Q: What does PBEsol at r2SCAN's lattice give for the Fe_Ga–Be_Ga pair in beta-gallia (C2/m) (charge 0, at a 6-fold site of Ga and a 4-fold site of Ga, C1 symmetry)?
A: The ⟨d(Be–O)⟩ over 3 O neighbors of the defect Be is 1.601 angstrom.